Task: estimate the PBEsol ΔSCF on r2SCAN geometries result for a vacancy of Zn next to a vacancy of Zn in zinc-blende ZnSe (space group F-43m) (charge -2, atom: Se with 1 Se at 2.44 Å and 2 Zn at 2.49 Å, 1.9 Å from the defect) (remark: such values missed their lab check, which had only other elements; less sure, as charge may have moved towards the hole).
Answer: core-level Se 3d binding-energy shift (relative to the perfect crystal) -0.23 eV

Task: estimate the r2SCAN ΔSCF result for a Se monovacancy paired with Re replacing W (V_{Se}–Re_{W}) in 2H-WSe2 (space group No. 194) (2H polytype, at the measured lattice, charge -1, atom: Se with 1 Re at 2.47 Å and 2 W at 2.49 Å, 2.5 Å from the defect) (remark: such values missed their lab check, which had only other elements).
Answer: core-level Se 3d binding-energy shift (relative to the perfect crystal) -0.44 eV, initial-state part of the Se 3d shift (relative to the perfect crystal) -0.45 eV and final-state (screening) part of the Se 3d shift (relative to the perfect crystal) 0.01 eV